Computed values

r2SCAN ΔSCF on r2SCAN+rVV10 geometries run on hydroxylated (-111) surface of monoclinic HfO2 with 2.3 terminal and 2.3 bridging OH groups per nm², N atom (bonded to H and 2 C, and to Hf of the surface; donating an H bond to O) of intact adsorbed HNEtMe, at a coverage of 0.76/nm² (remark: not checked against measurements) finished: core-level N 1s binding-energy shift (relative to N bonded to H and 2 C in gaseous HNEtMe) = -0.32 eV, initial-state part of the N 1s shift (relative to N bonded to H and 2 C in gaseous HNEtMe) = 1.34 eV, final-state (screening) part of the N 1s shift (relative to N bonded to H and 2 C in gaseous HNEtMe) = -1.66 eV
DFT-PBEsol run on Cl diffusion along the Σ17 (410)[001] symmetric tilt grain boundary in fcc Cu (remark: the same calculation in r2SCAN missed its lab check) finished: activation energy including any defect formation (along [1-40]) = 1.68 eV
HISS run on interstitial C near the interface between nitrided SiO2 and the polar faces of 4H-SiC, 0.6 Å into the amorphous SiO2 from interface 2, the C face, (000-1), of 4H-SiC against nitrided SiO2, bonded to 2 C at charge +2, bonded to 1 C + 3 Si at charge -2 (remark: one site in one model; one charge is only metastable; includes a wider rearrangement of the stack; the defect moves or rebonds away from this site; not converged with the cell's size; its depth differs with its charge; the same calculation in HSE06 missed its lab check) finished: transition level above valence band of 4H-SiC (+2/+1) = -1.41 eV
LAK on r2SCAN geometries run on In-Ga-O in the amorphous phase (In:Ga at. ratio 1:2), O atom (bonded to 2 In and 1 Ga; 3.10 Å from the defect) at an O vacancy (charge +2; the missing O was bonded to 3 Ga; nearest metals Ga at 2.1 Å, Ga at 2.4 Å, Ga at 2.5 Å, In at 3.2 Å and Ga at 3.3 Å) (remark: such values missed their lab check; a learned potential made the glass) finished: quadrupole coupling C_Q of ¹⁷O = 5.32 MHz
hybrid DFT (HSE06) run on wurtzite aluminum nitride (P6_3mc), Fe substitutional on Al (Fe_Al), charge +1, spin 2, about C3v symmetry, nucleus: Al with 4 N at 1.89 to 1.90 Å, 4.36 Å from the atom with the most spin, mean of 3 alike (remark: the isotropic part lacks core polarization) finished: principal ²⁷Al hyperfine value (smallest in size) = -0.11 MHz, principal ²⁷Al hyperfine value (middle in size) = -0.12 MHz, principal ²⁷Al hyperfine value (largest in size) = 0.65 MHz
DD-PBE0 on HSE06 geometries run on baddeleyite (zirconium oxide), Hf-Al pair (Hf_Zr–Al_Zr), charge 0, spin 1/2, about C1 symmetry, nucleus: Hf with 7 O at 2.04 to 2.27 Å, part of the defect, 5.68 Å from the atom with the most spin (remark: a lower, rearranged state exists) finished: net spin on the atom (in its Voronoi cell) = 0.000 electrons
HSE06 ΔSCF on r2SCAN+rVV10 geometries run on bare α-Al2O3 (0001) substrate, F atom (bonded to C, and to Al of the surface) of intact adsorbed CH3F, at a coverage of 0.73/nm² (remark: not checked against measurements; less sure, as electrons probably drifted into a level that the hole pulls down) finished: core-level F 1s binding-energy shift (relative to F bonded to C in gaseous CH3F) = 1.14 eV
HSE06 (relaxed in HSE06) run on O interstitial in amorphous InGaZnO4 (remark: a learned potential made the glass; not checked against measurements; it may sooner change its charge at most sites; a lower hop is often missed) finished: standard deviation over sites of the lowest single-hop barrier (charge 0, the O-O bond passes to another pair of O) = 0.19 eV
optB88-vdW//rev-vdW-DF2 run on Ir(CH2CHCH2)(CO)3* dissociation to Ir(CH2CHCH)(CO)3* + H* on CO/Ir(211) with 7.7 CO species/nm², slab cell with a surface area of 1.82 nm² (remark: the same calculation in rev-vdW-DF2 missed its lab check on clean surfaces' barriers; only an estimate, as no saddle converged; it binds differently on the clean surface) finished: energy of the transition state less that on the clean surface, both relative to the gas = 1.42 eV
r2SCAN-D4/SMD//B3LYP-D4 run on wet-etch reaction in which liquid water breaks the Si-Si bond of silicon modeled as a SiF3-SiH2OH cluster, associative reaction in pure water with 3 more waters included explicitly (remark: this method missed its lab check) finished: Gibbs energy of the product complex relative to the separated reactants (25 °C) = -120.4 kJ/mol
rev-vdW-DF2 run on clean Ru(0001), band of the skeletal bend at C bonded to O, two Ru and W (mixed with the Ru-O stretch of O bonded to C and Ru; one mode per cell) at the reacting site after the step W(CO)5* → W(CO)4* + CO* (earlier: W(CO)6 dissociates at its bond to CO), 1.0 nm² per periodic cell (remark: such values missed their lab check in r2SCAN+rVV10; the product may have lower forms) finished: harmonic wavenumber = 304 cm-1
DFT (r2SCAN) run on molecular O2 interstitial defect in amorphous InZnO (In/Zn = 1/1), charge 0, as a triplet O2 molecule, with O bonded to In at 2.58 Å, and O bonded to Zn at 2.19 Å (remark: a learned potential made the glass) finished: highest harmonic wavenumber of the defect's atoms, with the host held = 1342 cm-1, mean Bader charge of that O = -0.16 e
r2SCAN on r2SCAN+rVV10 geometries run on clean Pd(111), Cl atom (bonded to 3 Pd of the surface; one of 2 alike) of reacted Si2Cl6 (split into Cl3Si (on Pd), 2 × Cl (on Pd) and ClSi (on Pd)), at a coverage of 0.95/nm² (remark: other products may be lower) finished: Bader charge of Cl (ground state) = -0.39 e, Bader charge of Cl (with the core hole, counting its charge) = 0.01 e, adsorbate's gain of Bader electrons with the core hole (which overstates the charge transfer) = 0.70
HISS run on F on O's site in amorphous In-Ga-Zn oxide (In:Ga:Zn = 1:2:1), at an O site originally bonded to Ga at 1.84 Å, Zn at 1.92 Å, In at 2.10 Å (remark: a learned potential made the glass; not checked against measurements; one site in one model; one of its charges may have a lower form; includes a lasting rearrangement of the glass) finished: transition level below conduction band (+1/-1) = -0.44 eV
r2SCAN+rVV10 with HSE06 band edges run on cristobalite-like germanium diselenide (I-42d), Ni substitutional on Ge (Ni_Ge), Δμi = 0 for all elements, relative to the elemental phases (remark: not checked against measurements) finished: formation energy with Fermi level in mid gap = 1.16 eV, most stable charge with Fermi level in mid gap = -1 e
HSE06 ΔSCF on r2SCAN geometries run on In-Zn-O in the amorphous phase (In:Zn at. ratio 2:1), O atom (of a hydroxyl; neighbours Zn at 1.90 Å (which has 4 O), Zn at 2.18 Å (5 O), Zn at 2.30 Å (5 O); H at 0.972 Å; 0.97 Å from the defect) at interstitial H (charge -1; as a hydroxyl; nearest metals Zn at 2.4 Å, Zn at 2.7 Å, Zn at 2.7 Å, In at 2.8 Å and In at 2.9 Å) (remark: a learned potential made the glass; it may ionize in a larger cell; metals trap two of the electrons, and in HSE06 such forms are almost never as stable as charge +1; includes a lasting rearrangement of the glass; without the cell's charged background, about 0.2 eV higher per unit of positive charge) finished: core-level O 1s binding-energy shift (relative to its element's mean in the defect-free film) = 1.01 eV